First-principles data

Crystal; Space group; Theory; B0 [GPa]
silver gallium aluminum sulfide (Ag2GaAlS4); I-4; DFT (LDA); 82
Ca-Ni-Zn-Al compound CaNi3ZnAl; P2/m; DFT-PBEsol; 114
strontium calcium oxide (Sr3CaO8); P2; DFT-PBEsol; 76
Al5NAs2PSb; Cm; SevenNet-l3i5 (machine-learned potential); 71